TlCl(100) (Pm-3m)/SrO(100) (Fm-3m) stack | r2SCAN+rVV10 | ideal work of separation: 0.287 J m-2 | shortest interfacial contact distance: 2.86 Å | dipole potential step across the interface: 0.703 eV
P-31m BaSb2O6(11-20) on F-43m CdS(100) | r2SCAN+rVV10 | ideal work of separation: 1.17 J m-2 | shortest interfacial contact distance: 2.13 Å | dipole potential step across the interface: -1.06 eV
V3B4(001) (Immm)/CaF2(110) (Fm-3m) stack | r2SCAN+rVV10 (remark: this method failed a lab check: work of separation) | ideal work of separation: 1.06 J m-2
Cu(111) (Fm-3m)/TiC(100) (Fm-3m) stack | r2SCAN+rVV10 | ideal work of separation: 2.54 J m-2 | shortest interfacial contact distance: 2.13 Å | ΔΦ (Cu relative to TiC): 0.296 eV
F-43m SiC(110) on I4/mcm Ba3SiO5(112) | r2SCAN+rVV10 | ideal work of separation: 0.866 J m-2 | shortest interfacial contact distance: 1.68 Å | dipole potential step across the interface: 2.30 eV
Zr3GeO8(001) (I-42m)/BAs(110) (F-43m) stack | r2SCAN+rVV10 | ideal work of separation: 0.858 J m-2 | shortest interfacial contact distance: 1.45 Å | dipole potential step across the interface: -0.654 eV
HfO2(001) (P4_2/nmc)/BaTiO3(100) (P4mm) stack | r2SCAN+rVV10 | ideal work of separation: 1.60 J m-2 | shortest interfacial contact distance: 1.92 Å | dipole potential step across the interface: 0.717 eV
Cu3Al(021) (Pmmn)/YSi2(10-11) (P6/mmm) stack | r2SCAN+rVV10 | ideal work of separation: 2.23 J m-2 | shortest interfacial contact distance: 2.24 Å | ΔΦ (Cu3Al relative to YSi2): 0.629 eV
Bi2In4S9(100) (P2_1/m)/LaAlO3(110) (Pm-3m) stack | r2SCAN+rVV10 | ideal work of separation: 0.473 J m-2 | shortest interfacial contact distance: 2.38 Å | dipole potential step across the interface: 1.40 eV
I4/mcm Ta5Si3(101) on Fm-3m Ag(111) | r2SCAN+rVV10 | ideal work of separation: 2.59 J m-2 | shortest interfacial contact distance: 2.61 Å | ΔΦ (Ta5Si3 relative to Ag): -0.320 eV
Zr2Si(001) (I4/mcm)/Au(100) (Fm-3m) stack | r2SCAN+rVV10 | ideal work of separation: 4.23 J m-2 | shortest interfacial contact distance: 2.84 Å | ΔΦ (Zr2Si relative to Au): -0.994 eV
BaSi2O5(100) (Pnma)/SmSI(0001) (R-3m) stack | r2SCAN+rVV10 | ideal work of separation: 0.206 J m-2 | shortest interfacial contact distance: 3.29 Å | dipole potential step across the interface: -0.286 eV
P63/mmc Mg(0001) on P-62m NaO(0001), fit 2 | r2SCAN+rVV10 (remark: this method failed a lab check: work of separation) | ideal work of separation: 3.03 J m-2
Rb2S(110) (Fm-3m)/Ge(110) (Fd-3m) stack | r2SCAN+rVV10 | ideal work of separation: 0.761 J m-2 | shortest interfacial contact distance: 2.30 Å | dipole potential step across the interface: -3.04 eV
AgAlSe2(101) (I-42d)/Sb2Se3(100) (Pnma) stack | r2SCAN+rVV10 | ideal work of separation: 0.271 J m-2 | shortest interfacial contact distance: 2.74 Å | dipole potential step across the interface: 0.613 eV
Pm-3m SrTl(100) on Pnnm PtO2(110) | r2SCAN+rVV10 (remark: this method failed a lab check: work of separation) | ideal work of separation: 3.87 J m-2
Fm-3m Al(111) on Pnma CaTiO3(001), fit 4 | r2SCAN+rVV10 (remark: this method failed a lab check: work of separation) | ideal work of separation: 1.18 J m-2
BeO2H2(001) (P2_12_12_1)/GaSb(110) (F-43m) stack | r2SCAN+rVV10 | ideal work of separation: 0.541 J m-2 | shortest interfacial contact distance: 1.98 Å | dipole potential step across the interface: -1.51 eV
CdSe(11-20) (P6_3mc)/CaSb2O6(10-12) (P-31m) stack | r2SCAN+rVV10 | ideal work of separation: 0.832 J m-2 | shortest interfacial contact distance: 2.24 Å | dipole potential step across the interface: 0.154 eV
LaMg3(110) (Fm-3m)/CaF2(110) (Fm-3m) stack | r2SCAN+rVV10 (remark: this method failed a lab check: work of separation) | ideal work of separation: 0.686 J m-2
Fm-3m Au(111) on Fm-3m Na2O(111) | r2SCAN+rVV10 (remark: this method failed a lab check: work of separation) | ideal work of separation: 0.664 J m-2
C2/m Al2O3(100) on Cmc21 Al4CO4(010) | r2SCAN+rVV10 | ideal work of separation: 0.763 J m-2 | shortest interfacial contact distance: 1.98 Å | dipole potential step across the interface: -0.569 eV
Ca(111) (Fm-3m)/CaIn2P2(0001) (P6_3/mmc) stack | r2SCAN+rVV10 (remark: this method failed a lab check: work of separation) | ideal work of separation: 2.44 J m-2
SrZrN2(10-14) (R-3m)/MgTe2O5(001) (Pbcn) stack | r2SCAN+rVV10 | ideal work of separation: 1.40 J m-2 | shortest interfacial contact distance: 1.91 Å
Hf(0001) on HfO2(100) (polar orthorhombic hafnia structure) | r2SCAN+rVV10 (remark: this method failed a lab check: a work of adhesion's change between two substrates) | ideal work of separation: 2.50 J m-2 | work of adhesion (capped at twice the metal surface energy): 2.50 J m-2 | contact angle: 81.1 deg
FeCo(110) (Pm-3m)/NiSi(001) (Pnma) stack | r2SCAN+rVV10 | ideal work of separation: 3.72 J m-2 | shortest interfacial contact distance: 2.28 Å | ΔΦ (FeCo relative to NiSi): 0.411 eV
ZnTiO3(10-14) (R-3)/CuGaS2(110) (I-42d) stack | r2SCAN+rVV10 | ideal work of separation: 0.946 J m-2 | shortest interfacial contact distance: 1.88 Å | dipole potential step across the interface: -0.452 eV
YSb(100) (Fm-3m)/RbO(001) (Immm) stack | r2SCAN+rVV10 (remark: this method failed a lab check: work of separation) | ideal work of separation: 0.355 J m-2
SrO(001) covered by Ir(001) | r2SCAN+rVV10 (remark: this method failed a lab check: a work of adhesion's change between two substrates) | ideal work of separation: 1.27 J m-2 | work of adhesion (capped at twice the metal surface energy): 1.27 J m-2 | contact angle: 130 deg
TaN(100) (Fm-3m)/ZrO2(100) (Pca2_1) stack | r2SCAN+rVV10 (remark: this method failed a lab check: work of separation) | ideal work of separation: 2.55 J m-2
W(100) (Pm-3n)/YSe(100) (Fm-3m) stack | r2SCAN+rVV10 | ideal work of separation: 2.28 J m-2 | shortest interfacial contact distance: 2.59 Å | ΔΦ (W relative to YSe): 2.28 eV
YNi2(100) (Fd-3m)/Po(100) (Pm-3m) stack | r2SCAN+rVV10 | ideal work of separation: 2.35 J m-2 | shortest interfacial contact distance: 2.52 Å | ΔΦ (YNi2 relative to Po): -1.82 eV